Computed values

Within DFT-PBEsol, the band of the antisymmetric Ru-C stretch of CH bonded to two C and Ru (one mode per cell) at the reacting site after the step O-H* + RuCp2 → O-Ru(C5H5)* + CpH on SiO<sub>2</sub>(101) (α-cristobalite, 4.9 single silanols/nm²) (in-plane cell area of 1.6 nm²) (remark: such values missed their lab check in r2SCAN+rVV10; the product may have lower forms) is found to have a harmonic vibrational wavenumber ν̃ of 483 cm^-1.

Within RPBE//rev-vdW-DF2, Hf(NH)I<sub>2</sub>(a) → Hf(NH)I(a) + I(a) on HfN(100)-Hf/N (remark: this method puts whole depositions too far uphill; the program warned about an electronic state) is found to have an energy change of the surface reaction, each species adsorbed on its own of -0.21 eV.

Within LAK on r2SCAN geometries, an In atom (bonded to 5 O; 2.32 Å from the defect) at an O vacancy (charge +2; the missing O was bonded to 4 In; nearest metals In at 2.0 Å, In at 2.2 Å, In at 2.3 Å, In at 3.0 Å and Ga at 3.2 Å) in amorphous oxide of In and Ga in the atomic ratio 3:1 (remark: such values missed their lab check, which had only other elements; a learned potential made the glass) is found to have a ¹¹⁵In NQCC (C_Q) of 162 MHz.

the reaction TaI5* → TaI4* + I* on Al-terminated Al3Ta(110) was studied in optB88-vdW//rev-vdW-DF2 (remark: the same calculation in rev-vdW-DF2 missed its lab check), where its activation barrier relative to the adsorbed reactant equals 0.17 eV and its apparent activation barrier, referenced to the gas-phase reactant equals -2.49 eV.

Within DFT-PBEsol, Au4 cluster adsorbed on the bare WC(0001) surface with W termination (lowest-energy structure found, unreacted with the surface) (remark: the same calculation in r2SCAN+rVV10 missed its lab check; a larger cell may hold a lower, longer shape) is found to have a binding energy per atom relative to isolated adatoms (positive = bound) of 0.09 eV, a dissociation energy for loss of one atom as an isolated adatom of 0.20 eV, an excess energy per atom relative to the bulk metal of -0.41 eV, a per-atom atomisation energy of the adsorbed cluster into gas-phase atoms, leaving the clean slab of 4.14 eV and an E_2 + E_2 − E<sub>N</sub> (adsorbed clusters, N the total number of atoms) of 0.34 eV.

Within r2SCAN+rVV10, a C atom (in C9H17HfN2O3; bonded to H, 2 C and Hf; one of 5 alike) of the adsorbed product of the step O-Hf(C5H5)(NMe2)2* + O3 → O-Hf(C5H5)(NMe2)(NMeCH2-OOOH)* (earlier: HfCp(NMe2)3 binds at O-H and loses NMe2 as HNMe2) on hydroxylated monoclinic HfO2(-111), with 2.3 terminal OH and 2.3 bridging OH per nm² (coverage 0.76 per nm²) (remark: the product may have lower forms) is found to have a C–H bond length of 1.07 Å, a d(C–C) of 1.41 Å, a C–Hf bond length of 2.60 Å and a height above the topmost non-hydrogen atom of the adsorbate-free surface of 3.1 Å.

Within optB88-vdW//r2SCAN+rVV10, the reaction HfCpCl3 → Hf(C5H5)Cl2* + Cl* (with one of the surface's OH pulled off it and onto the Hf, so that the unit has no bond to the surface; HfCpCl3 = trichloro(cyclopentadienyl)hafnium) on Cu<sub>2</sub>O(100) with 5.6 bridging OH/nm² (model of native copper oxide) (A = 1.43 nm² per cell) (remark: r2SCAN+rVV10 missed its lab check on barriers; an approximate top, which may be no true saddle; includes a rearrangement of the surface) is found to have a ΔE‡ (from the adsorbed state) of 0.08 eV.

Within B3LYP-D4/C-PCM, the second transition state in the aqueous cleavage of the Si-O bond of Si(CH3)2(OH)-OSi(OH)3 (a cluster model of a low-k organosilicate) by water (helped by H3PO4) (3 further explicit waters, etchant at 1 mol/L, associative path; at this point: Si-O breaks and H transfer) is found to have a d(Si–O) for the bond to the leaving group of 2.366 Å and an imaginary frequency (absolute value) of 81 cm^-1.

A Si atom (bonded to 4 Cl, and to Ir of the surface) of intact adsorbed SiCl4 on pristine Ir(111) (adsorption density 0.98 nm⁻²) was studied in PBEsol ΔSCF on r2SCAN+rVV10 geometries (remark: not checked against measurements; at best metastable, as a reacted form is lower), where its XPS chemical shift of Si 2p3/2 vs. Si bonded to 4 Cl in SiCl<sub>4</sub>(g) (adsorbate-free surface work function added) equals -2.92 eV.

the reaction Ti(N(CH3)2)2* → Ti(N(CH3)2)* + N(CH3)2* on Al-terminated Al3Ti(110) was studied in RPBE//rev-vdW-DF2 (remark: this method puts whole depositions too far uphill; the program warned about an electronic state), where its energy change of the surface reaction, each species adsorbed on its own equals 0.59 eV.

the SiON wet-etch step in which F⁻ cleaves the Si-N bond of the model cluster Si(OSiH<sub>3</sub>)<sub>2</sub>(NH<sub>2</sub>)-NHSiH<sub>3</sub> in water (plus 3 explicit H2O, etchant conc. 1 M, proceeding associatively) was studied in PBE0-D3(BJ)/SMD//B3LYP-D4 (remark: this method missed its lab check), where its ΔG(separated reactants → reactant complex) at 25 °C equals 28.7 kJ mol⁻¹, its relative Gibbs energy of TS1 (Si-F formation, 25 °C, separated reactants taken as zero) equals 46.2 kJ mol⁻¹, its Gibbs free energy of the first intermediate (adduct) relative to the separated reactants at 25 °C equals 31.1 kJ mol⁻¹, its Gibbs energy ΔG of transition state 2 (transfer of hydrogen) relative to the infinitely separated reactants at 25 °C equals 46.7 kJ mol⁻¹, its G<sub>rel</sub> of intermediate 2 (adduct, 25 °C, reference: reactants at infinite separation) equals 42.6 kJ mol⁻¹ and its ΔG(25 °C) for separated reactants → TS3 (H transfer accompanying Si–O formation) equals 88.0 kJ mol⁻¹.

Within HSE06 band edges on the r2SCAN+rVV10 line-up, a shorted FeCAP made of (001)-oriented Pca21 Hf<sub>0.5</sub>Zr<sub>0.5</sub>O<sub>2</sub> and (111)-oriented, titanium-terminated TiN electrodes (8 cation planes thick, ordered alloy, rock-salt TiN strained to fit the film, abrupt single-domain model, polarization counted from cubic fluorite, with 1/2 O removed for each outermost cation at its top interface, polarized away from the top interface) (remark: this method missed its lab check; the film became distorted at an interface) is found to have an n-type Schottky barrier with polarisation pointing away from the interface of 1.46 eV, an n-type SBH (polarization into the interface) of 0.94 eV, a φ<sub>Bp</sub> at the interface where P points from the electrode into the film of 4.27 eV and a p-type SBH (polarization into the interface) of 4.80 eV.

Within RPBE + transition-state theory with r2SCAN vibrations, interstitial Al in Al6Re (space group Cmcm) (remark: the same calculation in r2SCAN missed its lab check on diffusion in compounds) is found to have a base-10 logarithm of the c-axis defect diffusivity in cm²/s at 300 °C of -4.9.

dysprosium-doped ZrO<sub>2</sub>, monoclinic P21/c polymorph, 12.5% cation-site substitution, 3.12% of O sites vacant as compensation (cell and ions relaxed to zero stress, single Zr<sub>28</sub>Dy<sub>4</sub>O<sub>62</sub> SQS cell) was studied in HSE06 on r2SCAN+rVV10 geometries (remark: not checked against measurements; a more distorted form of the stress-free polar phase is lower), where its relative energy with respect to the ferroelectric Pca2_1 phase equals -51.9 meV per formula unit.

The etch step *MoOCl3 + *Cl → MoOCl4(g) (the Mo is an adatom, and takes Cl from the terrace) on Mo(110) with 5.4×10¹⁴ cm⁻² Cl adsorbed on the terrace (surface area of 1.12 nm² per cell) was studied in r2SCAN+rVV10 (remark: not checked against measurements), where its reaction energy including product desorption equals 6.34 eV, its reaction energy to the adsorbed products, before desorption equals 0.82 eV, its energy to desorb the gaseous product equals 5.52 eV, its ΔE<sub>r</sub> to the lowest-energy adsorbed product found equals 0.36 eV and its product desorption energy from the most stable adsorption geometry found equals 5.99 eV.

The band of the antisymmetric Si-Cl stretch of Cl bonded to Si (mixed with the skeletal bend at Si bonded to three Cl and O; 2 modes per cell) at the reacting site after the step O-H* + SiCl4 → O-SiCl3* + HCl on hydroxylated α-Al2O3(0001), with 15.3 bridging OH per nm² (1.4 nm² cell) was studied in r2SCAN+rVV10 (remark: not checked against measurements; the product may have lower forms; less sure, as it couples to atoms that were held), where its per-cell infrared absorption intensity for light polarized normal to the surface equals 2.1 km/mol.

Within rev-vdW-DF2, the reaction CH2C* → CH2* + C* on Mo/N-terminated β-Mo2N(001) is found to have a length of the breaking C-C bond at the TS of 2.19 Å, a ν<sub>imag</sub> of the transition state (magnitude, slab frozen) of 330 cm^-1, a net charge on the adsorbate at the saddle point (Bader partitioning) of -1.43 e and a ZPVE correction to the forward barrier height of -0.07 eV.

O_i near the interfaces of the HfO<sub>2</sub>/SiO<sub>2</sub>/Si(110) stack (0.7 Å into the amorphous SiO2 from interface 3, the second interface of SiO2 with HfO2, bonded to 1 Hf + 1 O at charge 0, bonded to 3 Hf at charge -2) was studied in DFT-HSE06 (remark: one site in one model; one charge is only metastable; a lower state of another sort isn't counted; this method missed its lab check), where its E(0/-1) − E<sub>V</sub>, with E<sub>V</sub> of Si equals -1.13 eV, its thermodynamic transition level (0/-1), energy below the conduction band minimum of Si equals 2.25 eV, its thermodynamic charge-state transition energy (0/-1) measured from the valence band top of amorphous HfO<sub>2</sub> equals 1.46 eV, its energy from the 0/-1 transition level up to the amorphous HfO<sub>2</sub> CBM equals 4.09 eV, its thermodynamic charge-state transition energy (0/-1) measured from the valence band top of amorphous SiO<sub>2</sub> equals 2.16 eV and its energy from the 0/-1 transition level up to the amorphous SiO<sub>2</sub> CBM equals 5.31 eV.

Within r2SCAN+rVV10, the reaction RuO4 → RuO3* + O* at a full inhibitor layer of trimethylamine (bound by NMe3 → C3H8N* + ½ H2; 3.2 per nm²), less one molecule per cell, on bare Ru(0001) surface (A = 1.57 nm² per cell) (remark: not checked against measurements; an unconfirmed saddle) is found to have a TS energy relative to separated reactants of -5.36 eV and a change in transition-state energy due to the inhibitor (inhibited − uninhibited, most favorable site on each) of -0.10 eV.

the aqueous cleavage of the B-O bond of B(OH)2-OPO(OH)2 (a cluster model of borophosphosilicate glass) by acid hydrolysis with H3O⁺ (plus 3 explicit H2O, etchant conc. 1 M, proceeding associatively) was studied in PBE0-D3(BJ)/SMD//B3LYP-D4 (remark: this method missed its lab check; in ωB97M-V/SMD it lies below a neighboring minimum, so is no barrier from that side; probably too high, as the hydronium must stay beside the bond), where its Gibbs energy ΔG of transition state 2 (transfer of hydrogen) relative to the infinitely separated reactants at 25 °C equals 25.9 kJ mol⁻¹.

Within r2SCAN+rVV10, one Y atom on free-standing pristine monolayer 1H-MoTe2 (at the transition state for passing through) is found to have a structural deformation energy of the sheet of 3.99 eV.

gaseous MnC5O5, the monomer of Mn2(CO)10 (from the crystal with space group C2/c, 2 formula units per primitive cell) was studied in rev-vdW-DF2, where its μ equals 0.77 D and its lowest harmonic vibrational wavenumber equals 36 cm^-1.

Al-doped rutile TiO<sub>2</sub> with 2 Al replacing Ti and 1 O vacancy per 16 formula units (lowest-energy config. found, (001) film, ε<sub>biaxial</sub> = +2%, SG Cm) was studied in DD-PBE0 on r2SCAN+rVV10 geometries (remark: not checked against measurements; the rutile cell can't hold a distortion that may lower it), where its computed band gap equals 3.38 eV.

Within LAK, BaIr<sub>2</sub>P<sub>2</sub> (space group I4/mmm, no. 139) (at the r2SCAN equilibrium geometry) is found to have a G/A (ballistic) across (001) of 0.459 ×10¹⁵ S/m², a G/A (ballistic) across (100) of 0.510 ×10¹⁵ S/m², a G/A (ballistic) across (110) of 0.502 ×10¹⁵ S/m², a G/A (ballistic) across (101) of 0.510 ×10¹⁵ S/m² and a G/A (ballistic) across (111) of 0.504 ×10¹⁵ S/m².

An In atom (neighbours O at 2.11, 2.11, 2.17, 2.19 and 2.34 Å; H at 2.38 Å; nearest metal Ga at 2.84 Å; 2.38 Å from the defect) at interstitial H (charge 0; as H on metal; nearest metals Zn at 1.8 Å, In at 2.4 Å, Zn at 2.6 Å, In at 2.7 Å and Zn at 2.8 Å) in amorphous InGaZnO<sub>4</sub> with a low mass density of 5.24 g cm⁻³ was studied in LAK on r2SCAN geometries (remark: a learned potential made the glass; the structure isn't a minimum in HSE06; this form is never the stable one in HSE06), where its l = 0 component of the spin population in the atom's PAW augmentation sphere equals -0.001 electrons, its spin-up minus spin-down p occupancy of the atom's PAW sphere equals 0.003 electrons and its n<sub>d</sub>↑ − n<sub>d</sub>↓ in the atom's PAW sphere equals 0.006 electrons.

HfCp(NMe2)3 adsorbed on bare bixbyite In2O3(111) (not dissociated, surface concentration 0.56E14 cm-2) was studied in ωB97M-V//r2SCAN+rVV10 (remark: not checked against measurements), where its adsorption energy, negative when adsorption is favourable equals -2.87 eV.

Within a collision-limit estimate on CCSD(T)//PBE0-D3(BJ), the gas-phase reaction TaMe3 → TaMe2 + Me (remark: not checked against measurements; a ground state's spin is unsure) is found to have a log10 k<sub>∞</sub> (s⁻¹), upper bound, 200 °C of -16.5, a log10 k<sub>∞</sub> (s⁻¹), upper bound, 300 °C of -10.6 and a log10 k<sub>∞</sub> (s⁻¹), upper bound, 400 °C of -6.5.

CF<sub>3</sub>OO → CF<sub>3</sub>O + O (gas phase) (parent molecule: trifluoromethylperoxyl radical) was studied in PBE0-D3(BJ)//ωB97X-D3(BJ) (remark: not checked against measurements), where its ΔE<sub>diss</sub>(0 K) equals 2.62 eV.

A Ga atom (neighbours O at 1.89, 1.91 and 1.93 Å; nearest metal Zn at 2.81 Å; 2.07 Å from the defect) with the most spin in its sphere at an O vacancy holding one H (charge 0; as H on metal; the missing O was bonded to 2 Ga and 1 Zn; nearest metals Ga at 1.7 Å, Ga at 2.1 Å, Zn at 2.2 Å, Ga at 3.1 Å and Ga at 3.3 Å) in amorphous Ga-Zn oxide (Ga:Zn = 2:1) was studied in LAK on r2SCAN geometries (remark: not checked against measurements; a learned potential made the glass; it may ionize in a larger cell; the isotropic part lacks core polarization; this form is never the stable one in HSE06), where its A<sub>iso</sub>(⁶⁹Ga) equals 3535 MHz, its gallium-69 principal hyperfine value of least magnitude equals 3467 MHz, its intermediate-magnitude principal value of the ⁶⁹Ga hyperfine tensor equals 3468 MHz and its principal ⁶⁹Ga HFCC (largest in magnitude) equals 3670 MHz.

Within transition-state theory on r2SCAN+rVV10, the reaction O-[C3H9Si]* + MoO2Cl2 → O-MoOCl2(O[C3H9Si])* at a full inhibitor layer of (dimethylamino)trimethylsilane (bound by SiMe3(NMe2) + H* → SiC3H9* + C2H7N; 3.9 per nm²) on OH-terminated amorphous Ta<sub>2</sub>O<sub>5</sub> (4.7 OH nm⁻²) (cell footprint 1.27 nm², gas pressure set to 10 Pa) (remark: not checked against measurements; one patch of a glass that a learned potential made; the slab has a lower form; with estimated vibrations) is found to have an Arrhenius activation energy referenced to the adsorbed state at 400 °C of 2.20 eV, a base-10 logarithm of the Arrhenius A factor for reaction from the adsorbed precursor state in s⁻¹ at 400 °C of 10.8, a common logarithm of the forward reaction rate coefficient (per second, from the adsorbed state) at 400 °C of -5.6, a lg(k<sub>rev</sub>/s⁻¹), T = 400 °C of 1.2 and a log10 of the gross forward rate per site in s⁻¹ at 400 °C, not corrected for the reverse reaction of -16.0.

The reaction CH3* + H* → CH4(g) (recombinative desorption) at an atom of a step's edge and the lower terrace's nearest (Si-CH3 and C-H) on otherwise H-terminated 4H-SiC(000-1) with bilayer steps (A = 2.62 nm² per surface cell) was studied in r2SCAN+rVV10 (remark: a state with two lone dangling bonds may have a lower, spin-polarized form), where its ΔZPE of reaction (to separated products) equals -0.11 eV.

Within optB88-vdW//r2SCAN+rVV10, the reaction PhCOOH → C7H5O2* + H* (by O-H scission, with the H going to the surface's N; PhCOOH = benzoic acid) on bare TiN(100) surface (A = 1.16 nm² per cell) (remark: not checked against measurements) is found to have a ΔE, separated reactants → adsorbed products of -2.01 eV.